orthorhombic CoRu (Pmma, No. 51) | r2SCAN meta-GGA | volume per atom 12.1 A^3/atom
triclinic Cu8PbS12Si3 (P1, No. 1) | B3LYP | formation enthalpy -0.51 eV per atom
orthorhombic ordered Sn0.5Ge0.5O2 (Cmmm, No. 65), interstitial Co atom | r²SCAN, against HSE06's band edges | depth ΔE of the deepest defect level from the closer of E_c and E_v 1.11 eV
tetragonal Cu16Ge8Mg7PdTe32 (I-42m, No. 121) | r²SCAN+rVV10 | shear modulus 19 GPa | Young's modulus E 50 GPa
rhombohedral Co15Ga2Sm2 (R-3m, No. 166) | r2SCAN meta-GGA (remark: 4f moments left out) | magnetization M 1.25 μ_B/atom
ZrNiH3 (Cmcm), (041) surface, no spin | r2SCAN meta-GGA | γ_surf 1.39 J m⁻²
cubic TiW3 (Fm-3m, No. 225), compare: mixture | DFT (PBEsol) | PBEsol equilibrium volume 15.51 A^3/atom | E_form at the PBEsol level -0.071 eV per atom
tetragonal BaIn6Pt (P4/mmm, No. 123) | r²SCAN+rVV10 | crystal elongation from the Wulff construction 1 | flatness of the Wulff polyhedron 1.07 | percentage of total facet area from the dominant form in the equilibrium morphology 37 % | weighted surface energy of the Wulff shape 0.85 J m⁻² | formation energy ΔE_f for a 5 nm crystallite -0.355 eV per atom | sphericity of the Wulff shape 0.96